Relaxed structures from a DFT study of these cases:
- B on Si's site with added H near the interface of nitrided SiO2 on 4H-SiC(11-20)
- B on Si's site near the interface of nitrided SiO2 on 4H-SiC(11-20)

They can include metastable forms and reference structures, such as a clean host or a free molecule. Learned potentials proposed many of the starting structures, and made any amorphous part.

A periodic cell (BC68H4N12O60Si106, net moment 1 μB), relaxed in r2SCAN:
251
Lattice="10.6618 0 0 0 10.0772 0 0.2082 1.0451 27.3764" pbc="T T T"
Si 2.637 0.166 0.6
C 2.726 2.126 0.562
Si 0.95 2.874 0.636
Si 8.019 0.394 0.727
Si 9.953 5.38 0.679
Si 6.199 7.81 0.71
C 6.306 9.683 0.702
Si 6.269 2.846 0.78
Si 4.59 5.28 0.777
Si 0.939 7.836 0.77
N 7.855 2.144 0.908
N 0.878 4.637 0.851
N 6.214 4.599 0.895
N 4.625 7.031 0.907
N 10.013 7.13 0.898
N 1.008 9.599 0.852
C 0.044 2.121 2.133
C 8.937 4.66 2.121
C 7.208 7.164 2.15
C 3.621 9.652 2.128
Si 0.078 0.232 2.172
Si 5.379 0.256 2.2
C 5.35 2.139 2.244
Si 3.585 2.738 2.202
Si 8.914 2.77 2.175
C 3.586 4.635 2.219
Si 1.822 5.266 2.202
Si 7.167 5.277 2.195
C 1.877 7.146 2.219
Si 3.648 7.746 2.208
Si 8.983 7.792 2.179
C 8.965 9.693 2.157
Si 2.723 0.21 3.712
Si 8.073 0.239 3.735
C 2.697 2.11 3.728
C 8.067 2.142 3.749
Si 0.922 2.744 3.723
C 0.938 4.637 3.748
Si 9.825 5.274 3.725
C 9.834 7.175 3.748
Si 6.301 7.79 3.731
C 0.942 9.678 3.741
C 6.29 9.682 3.729
Si 6.274 2.758 3.762
C 6.288 4.652 3.757
Si 4.498 5.266 3.762
C 4.52 7.167 3.767
Si 0.961 7.785 3.754
Si 0.065 0.23 5.285
Si 5.398 0.229 5.274
C 0.054 2.124 5.277
C 5.385 2.124 5.288
Si 3.604 2.741 5.277
Si 8.943 2.751 5.289
C 3.608 4.632 5.291
C 8.943 4.641 5.272
Si 1.831 5.263 5.285
Si 7.168 5.272 5.288
C 1.846 7.161 5.288
C 7.18 7.167 5.273
Si 3.624 7.787 5.292
Si 8.954 7.79 5.285
C 3.618 9.676 5.267
C 8.949 9.679 5.278
C 2.721 2.123 6.823
C 8.053 2.125 6.828
Si 0.945 2.747 6.819
Si 6.274 2.748 6.824
C 0.947 4.635 6.825
C 6.279 4.637 6.823
Si 4.502 5.266 6.827
Si 9.835 5.269 6.816
C 4.509 7.163 6.831
C 9.843 7.163 6.819
Si 0.957 7.786 6.823
Si 6.284 7.789 6.809
C 0.951 9.675 6.829
C 6.281 9.676 6.815
Si 2.727 10.307 6.818
Si 8.059 10.308 6.819
C 7.18 7.159 8.339
C 5.383 2.12 8.353
C 10.72 2.122 8.361
Si 3.61 2.749 8.367
Si 8.942 2.744 8.368
C 3.613 4.638 8.364
C 8.945 4.634 8.357
Si 1.838 5.267 8.361
Si 7.169 5.263 8.358
C 1.851 7.162 8.354
Si 3.623 7.789 8.37
Si 8.958 7.783 8.355
C 3.613 9.678 8.364
C 8.95 9.672 8.359
Si 0.064 10.305 8.374
Si 5.39 10.307 8.354
C 2.72 2.13 9.919
C 8.047 2.116 9.906
Si 0.94 2.744 9.906
Si 6.267 2.732 9.891
C 0.95 4.633 9.899
C 6.273 4.618 9.886
Si 4.506 5.27 9.9
Si 9.834 5.258 9.897
C 4.518 7.168 9.911
C 9.868 7.156 9.882
Si 0.983 7.786 9.896
Si 6.282 7.796 9.874
C 0.954 9.675 9.927
C 6.28 9.674 9.888
Si 2.731 10.309 9.916
Si 8.059 10.3 9.898
C 7.287 7.091 11.257
C 5.387 2.112 11.429
C 10.71 2.117 11.443
C 8.937 4.61 11.439
C 3.632 4.663 11.446
Si 7.161 5.242 11.415
Si 1.845 5.264 11.432
C 1.879 7.171 11.428
Si 8.996 7.795 11.418
C 8.94 9.679 11.441
Si 5.404 10.271 11.443
Si 8.924 2.72 11.459
Si 3.603 2.758 11.465
Si 3.678 7.8 11.479
C 3.61 9.689 11.464
Si 10.72 10.3 11.479
Si 9.843 5.277 12.947
C 2.667 2.145 13.046
C 8.005 2.098 13.03
Si 0.889 2.72 13.014
Si 6.249 2.756 12.971
C 0.933 4.623 12.977
C 6.263 4.645 12.986
Si 4.509 5.322 13.004
C 4.68 7.225 13.049
C 9.894 7.165 12.954
Si 1.009 7.789 12.976
C 6.279 9.566 12.986
Si 2.706 10.337 13.013
Si 8.039 10.26 13.007
C 0.949 9.677 13.084
B 6.162 7.92 13.292
N 7.226 7.221 14.095
N 2.05 7.107 14.225
N 10.559 2.014 14.325
N 5.23 2.134 14.255
N 3.5 4.635 14.31
N 9 9.588 14.341
Si 1.883 5.377 14.409
Si 7.197 5.432 14.392
Si 8.877 7.844 14.377
Si 5.346 10.441 14.375
Si 8.964 2.769 14.521
Si 3.651 2.879 14.467
C 8.957 4.689 14.517
Si 3.618 7.831 14.485
C 3.644 9.694 14.496
Si 10.587 10.335 14.562
H 3.131 10.048 15.399
O 6.343 10.114 15.594
O 0.875 5.21 15.707
O 9.507 7.117 15.718
H 8.388 2.289 15.796
O 6.43 5.055 15.765
Si 9.925 5.524 15.891
O 4.189 7.338 15.925
O 3.156 2.536 16
O 0.425 9.9 16.081
O 4.153 4.708 17.119
Si 5.734 5.089 17.205
Si 6.389 10.024 17.175
Si 3.341 3.342 17.413
O 9.514 5.081 17.395
Si 4.629 7.615 17.452
O 5.127 9.14 17.647
O 7.767 9.339 17.597
Si 0.521 9.985 17.713
O 6.417 1.423 17.776
O 5.831 6.586 17.798
O 0.384 1.46 18.113
O 1.902 3.592 18.075
O 6.43 4.013 18.181
O 1.946 9.45 18.264
O 4.235 2.539 18.512
O 3.41 7.349 18.476
O 10.075 9.157 18.575
Si 5.847 2.596 18.697
Si 0.937 2.678 19.002
Si 9.857 5.041 18.973
Si 8.522 9.293 19.017
O 0.419 6.062 19.306
Si 2.727 8.526 19.346
O 10.311 3.556 19.424
O 7.879 8.04 19.808
O 8.603 5.504 19.899
O 8.267 10.607 19.941
O 3.922 9.337 20.065
O 6.336 2.38 20.206
O 1.799 2.17 20.269
O 1.768 7.925 20.505
Si 0.648 6.795 20.738
Si 8.421 6.872 20.771
Si 7.208 1.235 20.952
O 9.889 7.406 21.235
O 6.134 10.184 21.434
Si 4.553 9.804 21.471
Si 2.338 1.848 21.744
O 3.738 1.064 21.842
O 1.03 5.714 21.89
O 7.455 6.629 22.033
O 8.055 1.973 22.123
O 1.17 0.976 22.465
O 4.311 8.606 22.53
O 2.628 3.182 22.62
O 9.684 4.12 22.647
O 7.001 4.224 22.947
Si 8.327 3.285 23.043
Si 0.181 5.163 23.161
Si 6.835 5.802 23.295
O 5.299 6.316 23.552
Si 4.943 7.896 23.833
O 10.174 6.375 23.966
O 6.399 8.54 24.048
Si 1.018 10.848 24.063
Si 2.31 3.401 24.192
O 1.206 4.562 24.249
O 10.13 10.72 24.43
O 1.909 9.594 24.52
O 8.587 2.793 24.573
O 7.687 5.994 24.67
O 1.637 2.068 24.813
O 7.558 10.53 25.019
O 3.601 3.741 25.085
Si 9.098 6.666 25.115
O 4.01 8.232 25.126
O 8.889 8.267 25.053
Si 8.896 1.336 25.194
Si 7.432 8.939 25.197
Si 2.851 9.177 25.765
Si 4.045 3.987 26.617
O 9.54 6.122 26.575
O 6.901 8.395 26.617
O 3.395 10.493 26.611
O 9.177 1.313 26.78
O 5.598 3.468 26.827
H 0.414 3.609 26.779
O 4.115 5.616 26.843
O 1.891 8.367 26.789
H 5.974 11.076 27.189

A periodic cell (BC68H4N12O60Si106, charge -1), relaxed in r2SCAN:
251
Lattice="10.6618 0 0 0 10.0772 0 0.2082 1.0451 27.3764" pbc="T T T"
Si 2.635 0.169 0.605
C 2.723 2.129 0.564
Si 0.947 2.879 0.642
Si 8.016 0.399 0.733
Si 9.95 5.384 0.686
Si 6.197 7.814 0.718
C 6.303 9.687 0.705
Si 6.266 2.851 0.787
Si 4.587 5.284 0.783
Si 0.936 7.84 0.776
N 7.852 2.15 0.909
N 0.876 4.642 0.853
N 6.211 4.604 0.899
N 4.623 7.037 0.907
N 10.009 7.135 0.9
N 1.005 9.603 0.852
C 0.04 2.125 2.134
C 8.933 4.665 2.125
C 3.619 9.657 2.13
Si 0.076 0.236 2.177
Si 5.376 0.261 2.207
C 5.347 2.144 2.247
Si 3.582 2.743 2.209
Si 8.91 2.775 2.181
C 3.582 4.64 2.222
Si 1.818 5.27 2.209
Si 7.163 5.282 2.204
C 1.874 7.151 2.221
C 7.205 7.169 2.155
Si 3.646 7.75 2.215
Si 8.98 7.797 2.187
C 8.962 9.698 2.158
Si 2.719 0.216 3.719
Si 8.069 0.245 3.742
C 2.693 2.115 3.729
Si 0.917 2.75 3.73
Si 9.82 5.281 3.734
Si 6.298 7.796 3.743
C 0.938 9.684 3.742
C 6.286 9.688 3.731
C 8.063 2.149 3.751
Si 6.27 2.764 3.77
C 0.934 4.643 3.75
C 6.284 4.659 3.761
Si 4.494 5.272 3.77
C 4.516 7.173 3.769
C 9.829 7.182 3.752
Si 0.957 7.791 3.762
Si 0.06 0.236 5.291
Si 5.394 0.236 5.282
C 0.049 2.131 5.277
C 5.381 2.132 5.291
Si 3.599 2.748 5.284
Si 8.937 2.759 5.297
C 3.603 4.638 5.292
C 8.938 4.648 5.275
Si 1.825 5.27 5.294
Si 7.163 5.281 5.3
C 1.841 7.168 5.29
C 7.174 7.175 5.282
Si 3.62 7.794 5.3
Si 8.949 7.797 5.295
C 3.614 9.683 5.267
C 8.945 9.686 5.279
C 2.716 2.13 6.822
C 8.047 2.134 6.829
Si 0.939 2.754 6.827
Si 6.269 2.759 6.834
C 0.941 4.642 6.826
C 6.274 4.648 6.83
Si 4.496 5.274 6.836
Si 9.829 5.277 6.827
C 4.503 7.17 6.832
C 9.835 7.171 6.824
Si 0.95 7.793 6.832
Si 6.281 7.795 6.833
C 0.947 9.682 6.828
C 6.277 9.684 6.815
Si 2.723 10.313 6.825
Si 8.054 10.316 6.827
C 5.38 2.134 8.357
C 10.714 2.129 8.36
Si 3.604 2.756 8.375
Si 8.936 2.755 8.376
C 3.605 4.644 8.363
C 8.938 4.642 8.359
Si 1.829 5.275 8.369
Si 7.163 5.28 8.374
C 1.837 7.17 8.357
C 7.171 7.171 8.361
Si 3.616 7.795 8.379
Si 8.946 7.792 8.37
C 3.61 9.685 8.36
C 8.945 9.682 8.358
Si 5.389 10.315 8.362
Si 10.72 10.312 8.381
C 2.712 2.13 9.914
C 8.043 2.13 9.907
Si 0.933 2.75 9.912
Si 6.266 2.759 9.903
C 0.938 4.64 9.899
C 6.274 4.649 9.902
Si 4.501 5.281 9.905
Si 9.82 5.272 9.91
C 4.513 7.174 9.9
C 9.833 7.166 9.898
Si 0.956 7.789 9.907
Si 6.292 7.794 9.928
C 0.949 9.68 9.924
C 6.28 9.683 9.876
Si 2.727 10.309 9.92
Si 8.054 10.311 9.906
C 5.384 2.128 11.423
C 10.702 2.125 11.442
C 8.917 4.639 11.444
C 3.623 4.654 11.436
Si 1.841 5.266 11.434
C 1.868 7.172 11.417
Si 8.93 7.791 11.443
C 8.943 9.685 11.435
Si 5.416 10.286 11.436
Si 8.914 2.743 11.467
Si 3.601 2.759 11.461
Si 7.139 5.316 11.456
C 7.133 7.211 11.488
Si 3.673 7.789 11.475
C 3.614 9.689 11.454
Si 10.714 10.302 11.48
B 6.335 7.778 12.931
C 6.299 9.577 12.934
C 2.667 2.137 13.039
C 8.011 2.106 13.031
Si 0.891 2.718 13.014
Si 6.251 2.761 12.976
C 0.933 4.621 12.975
C 6.262 4.64 13.005
Si 4.51 5.319 12.991
Si 9.842 5.286 12.954
C 4.684 7.2 12.996
C 9.896 7.17 12.956
Si 1.008 7.783 12.974
Si 2.714 10.326 13.008
Si 8.036 10.262 12.997
C 0.953 9.673 13.079
N 7.258 7.174 14.149
N 5.233 2.111 14.245
N 2.069 7.099 14.21
N 10.564 2.003 14.323
N 3.506 4.622 14.305
N 8.998 9.577 14.334
Si 5.373 10.4 14.331
Si 1.896 5.374 14.401
Si 7.211 5.442 14.412
Si 3.668 7.806 14.434
Si 8.861 7.815 14.391
Si 8.973 2.767 14.521
Si 3.663 2.865 14.455
C 8.975 4.674 14.527
C 3.666 9.67 14.473
Si 10.579 10.321 14.549
H 3.166 10.011 15.388
O 6.354 10.111 15.579
O 0.9 5.195 15.711
O 9.557 7.112 15.728
H 8.399 2.277 15.795
O 6.46 4.978 15.785
Si 9.949 5.515 15.883
O 4.203 7.319 15.902
O 3.157 2.522 15.992
O 0.424 9.896 16.079
O 4.161 4.69 17.128
Si 5.746 5.064 17.204
Si 6.397 10.013 17.151
Si 3.346 3.325 17.399
O 9.537 5.066 17.395
Si 4.645 7.597 17.419
O 5.143 9.12 17.637
O 7.777 9.334 17.591
Si 0.525 9.975 17.702
O 6.423 1.403 17.785
O 5.84 6.566 17.789
O 0.385 1.446 18.125
O 1.91 3.578 18.076
O 6.421 4 18.217
O 1.951 9.445 18.263
O 4.229 2.512 18.505
O 3.427 7.342 18.458
O 10.084 9.149 18.58
Si 5.839 2.574 18.695
Si 0.945 2.667 18.999
Si 9.873 5.03 18.965
Si 8.528 9.286 19.006
O 0.435 6.051 19.307
Si 2.744 8.514 19.326
O 10.326 3.549 19.436
O 7.89 8.033 19.806
O 8.623 5.496 19.902
O 8.271 10.594 19.945
O 3.934 9.327 20.061
O 6.317 2.352 20.213
O 1.806 2.163 20.273
O 1.79 7.912 20.497
Si 0.663 6.79 20.73
Si 8.438 6.867 20.763
Si 7.207 1.219 20.949
O 9.905 7.401 21.234
O 6.141 10.167 21.449
Si 4.558 9.791 21.467
Si 2.345 1.839 21.743
O 3.74 1.047 21.848
O 1.041 5.714 21.893
O 7.472 6.627 22.032
O 8.055 1.968 22.118
O 1.172 0.976 22.471
O 4.311 8.595 22.531
O 2.641 3.171 22.625
O 9.687 4.118 22.645
O 7.006 4.223 22.943
Si 8.33 3.28 23.034
Si 0.185 5.162 23.157
Si 6.845 5.802 23.289
O 5.308 6.314 23.55
Si 4.944 7.891 23.835
O 10.18 6.371 23.97
O 6.398 8.538 24.056
Si 1.023 10.847 24.067
Si 2.315 3.397 24.193
O 1.208 4.555 24.244
O 10.135 10.719 24.438
O 1.912 9.592 24.523
O 8.589 2.79 24.566
O 7.692 5.99 24.668
O 1.643 2.065 24.818
O 7.561 10.527 25.016
O 3.602 3.745 25.089
Si 9.101 6.663 25.116
O 4.009 8.227 25.128
O 8.89 8.264 25.052
Si 8.896 1.337 25.195
Si 7.433 8.938 25.202
Si 2.852 9.175 25.771
Si 4.043 3.992 26.623
O 9.541 6.124 26.578
O 6.905 8.4 26.623
O 3.395 10.493 26.613
O 9.171 1.319 26.781
O 5.596 3.473 26.831
H 0.414 3.615 26.781
O 4.113 5.62 26.846
O 1.888 8.37 26.792
H 5.971 11.079 27.191

A periodic cell (BC68H4N12O60Si106, net moment 1 μB), relaxed in r2SCAN:
251
Lattice="10.6618 0 0 0 10.0772 0 0.2082 1.0451 27.3764" pbc="T T T"
Si 2.632 0.169 0.599
C 2.721 2.129 0.562
Si 0.945 2.879 0.636
Si 8.014 0.399 0.727
Si 9.948 5.384 0.682
Si 6.194 7.814 0.714
C 6.301 9.688 0.703
Si 6.264 2.851 0.783
Si 4.585 5.284 0.779
Si 0.932 7.84 0.771
N 7.85 2.149 0.909
N 0.873 4.641 0.853
N 6.209 4.604 0.899
N 4.62 7.036 0.908
N 10.007 7.135 0.9
N 1.002 9.603 0.851
C 0.038 2.125 2.133
C 8.931 4.665 2.125
C 3.616 9.657 2.129
Si 0.072 0.236 2.171
Si 5.373 0.261 2.201
C 5.344 2.144 2.246
Si 3.579 2.742 2.203
Si 8.909 2.775 2.176
C 3.579 4.64 2.22
Si 1.816 5.271 2.204
Si 7.161 5.282 2.2
C 1.871 7.151 2.22
C 7.201 7.169 2.156
Si 3.642 7.751 2.21
Si 8.976 7.797 2.182
C 8.959 9.698 2.158
Si 2.716 0.216 3.712
Si 8.066 0.245 3.735
C 2.691 2.115 3.728
Si 0.915 2.749 3.723
C 0.931 4.642 3.749
Si 9.818 5.28 3.728
Si 6.294 7.796 3.738
C 0.935 9.684 3.741
C 6.283 9.688 3.73
C 8.061 2.148 3.751
Si 6.268 2.764 3.765
C 6.281 4.658 3.762
Si 4.49 5.271 3.764
C 4.513 7.172 3.768
C 9.826 7.181 3.752
Si 0.953 7.791 3.755
Si 0.057 0.236 5.283
Si 5.391 0.235 5.275
C 0.047 2.13 5.276
C 5.378 2.131 5.291
Si 3.597 2.747 5.277
Si 8.935 2.758 5.29
C 3.6 4.637 5.292
C 8.935 4.648 5.275
Si 1.822 5.269 5.286
Si 7.16 5.28 5.294
C 1.837 7.167 5.289
C 7.17 7.175 5.285
Si 3.616 7.793 5.293
Si 8.945 7.797 5.288
C 3.611 9.682 5.266
C 8.942 9.685 5.278
C 2.714 2.128 6.822
C 8.045 2.134 6.829
Si 0.937 2.752 6.818
Si 6.267 2.758 6.827
C 0.937 4.641 6.824
C 6.27 4.647 6.832
Si 4.492 5.272 6.828
Si 9.825 5.276 6.819
C 4.498 7.168 6.831
C 9.83 7.17 6.825
Si 0.945 7.792 6.822
Si 6.275 7.795 6.826
C 0.945 9.681 6.827
C 6.274 9.684 6.815
Si 2.72 10.312 6.815
Si 8.052 10.316 6.819
C 5.379 2.136 8.36
C 10.711 2.128 8.359
Si 3.602 2.753 8.367
Si 8.934 2.754 8.367
C 3.601 4.642 8.364
C 8.933 4.642 8.359
Si 1.824 5.272 8.36
Si 7.159 5.278 8.368
C 1.832 7.167 8.355
C 7.164 7.17 8.369
Si 3.61 7.793 8.366
Si 8.937 7.794 8.358
C 3.609 9.682 8.359
C 8.943 9.682 8.358
Si 5.387 10.317 8.352
Si 10.719 10.312 8.37
C 2.709 2.123 9.912
C 8.044 2.132 9.91
Si 0.931 2.747 9.903
Si 6.266 2.756 9.901
C 0.931 4.636 9.895
C 6.272 4.654 9.909
Si 4.494 5.272 9.899
Si 9.814 5.267 9.901
C 4.505 7.169 9.903
C 9.823 7.163 9.893
Si 0.945 7.789 9.889
Si 6.279 7.803 9.916
C 0.949 9.678 9.922
C 6.281 9.684 9.874
Si 2.727 10.307 9.908
Si 8.058 10.314 9.897
C 5.388 2.118 11.43
C 10.704 2.126 11.442
C 3.61 4.629 11.427
C 8.914 4.644 11.449
Si 1.831 5.255 11.424
C 1.84 7.165 11.405
Si 3.626 7.794 11.437
Si 8.964 7.802 11.435
C 8.951 9.69 11.436
Si 5.421 10.277 11.425
Si 3.595 2.739 11.455
Si 8.917 2.745 11.461
Si 7.136 5.306 11.458
C 7.128 7.221 11.5
C 3.618 9.684 11.454
Si 10.725 10.306 11.474
B 6.659 7.901 12.915
C 6.331 9.555 12.934
C 2.669 2.124 13.041
C 8.015 2.116 13.035
Si 0.894 2.715 13.011
Si 6.25 2.754 12.98
C 0.931 4.618 12.973
C 6.249 4.651 13.01
Si 4.464 5.254 12.992
Si 9.845 5.284 12.955
C 4.418 7.112 13.005
C 9.9 7.173 12.959
Si 1.007 7.787 12.968
Si 2.719 10.32 13.007
Si 8.076 10.285 13.001
C 0.96 9.673 13.081
N 7.302 7.218 14.117
N 5.241 2.084 14.247
N 2.045 7.089 14.227
N 10.571 2.015 14.327
N 3.491 4.583 14.316
N 9.023 9.595 14.342
Si 5.39 10.379 14.35
Si 1.887 5.347 14.408
Si 7.218 5.452 14.4
Si 8.923 7.844 14.417
Si 3.658 2.828 14.471
Si 8.979 2.775 14.531
C 8.973 4.687 14.529
Si 3.619 7.822 14.509
C 3.67 9.672 14.483
Si 10.607 10.339 14.566
H 3.189 10.051 15.394
O 6.37 10.065 15.583
O 0.895 5.182 15.715
O 9.578 7.118 15.743
H 8.402 2.285 15.802
O 6.46 5.081 15.779
Si 9.949 5.512 15.904
O 4.192 7.317 15.938
O 3.169 2.49 16.007
O 0.449 9.9 16.082
O 4.171 4.677 17.104
Si 5.747 5.077 17.209
Si 6.406 10.001 17.165
Si 3.358 3.315 17.41
O 9.533 5.068 17.404
Si 4.636 7.6 17.465
O 5.141 9.123 17.647
O 7.784 9.323 17.597
Si 0.535 9.983 17.717
O 6.428 1.405 17.755
O 5.824 6.564 17.826
O 0.385 1.457 18.118
O 1.92 3.575 18.073
O 6.446 3.992 18.174
O 1.96 9.457 18.273
O 4.25 2.518 18.513
O 3.409 7.346 18.483
O 10.09 9.148 18.575
Si 5.863 2.574 18.685
Si 0.952 2.67 19.005
Si 9.874 5.035 18.983
Si 8.537 9.28 19.018
O 0.43 6.063 19.312
O 10.334 3.554 19.436
Si 2.736 8.527 19.354
O 7.891 8.027 19.806
O 8.618 5.494 19.908
O 8.281 10.593 19.944
O 3.937 9.332 20.07
O 6.351 2.359 20.195
O 1.815 2.157 20.269
O 1.774 7.93 20.513
Si 0.657 6.797 20.744
Si 8.43 6.864 20.776
Si 7.221 1.222 20.953
O 9.896 7.404 21.242
O 6.146 10.176 21.442
Si 4.564 9.799 21.477
Si 2.348 1.841 21.747
O 3.748 1.058 21.849
O 1.039 5.716 21.896
O 7.46 6.626 22.035
O 8.064 1.97 22.12
O 1.176 0.973 22.467
O 4.315 8.601 22.535
O 2.634 3.178 22.62
O 9.688 4.12 22.646
O 7.005 4.221 22.944
Si 8.332 3.283 23.04
Si 0.185 5.162 23.163
Si 6.838 5.798 23.296
O 5.302 6.312 23.555
Si 4.944 7.891 23.839
O 10.178 6.372 23.971
O 6.399 8.536 24.056
Si 1.022 10.845 24.064
Si 2.314 3.397 24.192
O 1.208 4.556 24.25
O 10.134 10.72 24.433
O 1.91 9.59 24.521
O 8.59 2.792 24.57
O 7.689 5.989 24.671
O 1.644 2.064 24.814
O 7.56 10.528 25.018
O 3.603 3.743 25.086
Si 9.098 6.663 25.116
O 4.009 8.227 25.131
O 8.89 8.264 25.054
Si 8.897 1.336 25.194
Si 7.434 8.938 25.201
Si 2.85 9.174 25.768
Si 4.042 3.991 26.618
O 9.537 6.122 26.579
O 6.905 8.399 26.624
O 3.392 10.492 26.613
O 9.173 1.317 26.781
O 5.595 3.472 26.83
H 0.409 3.614 26.779
O 4.111 5.62 26.844
O 1.887 8.369 26.792
H 5.969 11.079 27.189
